Crystal, Symmetry, Case, Functional, WF [eV]
TaRu3C(100) surface, No. 221, -, DFT (r2SCAN), 4.2
Fe3Si(100) surface, No. 223, -, DFT (r2SCAN), 3.9
MgPd2Ag, I4/mmm, (112) surface, DFT (r2SCAN), 4.4
YAl3Ge3(10-11) surface, No. 148, -, DFT (r2SCAN), 4.3
W6Mo(21-37) surface, No. 166, -, r2SCAN+D4, 4.3
AuZn2(30-32) surface, No. 189, -, DFT (r2SCAN), 4.4
Ti4GeSi3(012) surface, No. 11, -, DFT (r2SCAN), 4.1
K2Cu3Se3(11-21) surface, No. 193, -, r2SCAN+rVV10, 3.7
Li5Te4F(100) surface, No. 82, -, r2SCAN+rVV10, 5.6
TiPdPb, Pnma, (100) surface, DFT-PBEsol, 4.3
In3S4(40-1) surface, No. 12, -, DFT (r2SCAN), 4.2
LiGa6Si(11-20) surface, No. 166, -, DFT (r2SCAN), 4.3
CsSr2As(0001) surface, No. 166, -, r2SCAN+rVV10, 1.7
FeCr2Te4(20-1) surface, No. 12, -, DFT (r2SCAN), 4.8
Ca2Sc4O7, P-1, (12-1) surface, DFT (r2SCAN), 2.6
Pt2Al, Fm-3m, (210) surface, DFT (r2SCAN), 4.9